DFT results

At the PBE level, Li4Fe4P2SbAs in No. 107 (remark: doubtful: it includes the strain energy of another functional's geometry) shows an energy of mixing from Li2Fe2PAs and Li2Fe2PSb in the P4mm structure of 6.555 meV/atom.